## amorphous InGaO_x (In/Ga = 1/2), Ga atom (bonded to 4 O at 1.78 to 1.84 Å), defect-free, melt-quenched sample 3
r²SCAN with semicore states results
remark: such values missed their lab check; a learned potential made the glass
gallium-71 quadrupolar coupling C_Q: -20.4 MHz

## otherwise clean InSb(110) surface, reaction H2(g) + Cl* → H* + HCl(g) (exchange with a surface group; the molecule's H atom bonds to the surface group's Cl atom, and the rest of the molecule stays on the surface) at a surface In atom, adjacent Sb-H group, surface supercell of 1.80 nm²
HSE06-D3(BJ)//r²SCAN+rVV10 results
remark: not checked against measurements
ΔE‡ (from the adsorbed state): 0.96 eV
TS energy vs. separated reactants: 0.84 eV
activation energy of the reverse reaction starting from the adsorbed products: 0.10 eV
energetic span δE, max(E_j − E_i) with state j after state i, desorption included: 1.40 eV